DFT results

A Cu-on-Pt substitution in CoNiPt (P3m1) (on 1 of 9 sublattice sites) was studied in r²SCAN, where its density of states N(E) averaged over approximately E_F ± 0.4 eV equals 1.020 states/eV per atom, its spin polarisation of the electronic states near the Fermi level equals -66.56 %, its total magnetization of the cell equals 26.89 μ_B and its largest atomic spin magnetic moment equals 2.113 μ_B.
Within PBE, a neutral N vacancy (site 2 of 4) in HfTi2N3 (P2/m) (24-atom cell) is found to have a density of states N(E) averaged over approximately E_F ± 0.4 eV of 0.424 states/eV per atom.
Neutral interstitial H in MoW (Cmme) (36 atoms per supercell) was studied in RPBE, where its density of states N(E) averaged over approximately E_F ± 0.4 eV equals 0.539 states/eV per atom.
Within PBEsol, the neutral Co self-interstitial in fluorite-type CoSi2 (Fm-3m) (24 atoms per supercell) is found to have a density of states N(E) averaged over approximately E_F ± 0.4 eV of 0.345 states/eV per atom.